•In≡P2O dangling bond with an added Cl, near the Al₂O₃/InP(001) interface with In termination, 0.3 Å into InP from its cation-terminated (001) underside, which forms interface 2 with Al₂O₃ by r2SCAN (remark: one site in one model; shallow levels aren't counted; a lower structure may be missing; the passivant also bonds to other atoms) => stable charge state for EF from EV to EC in InP 0.00 e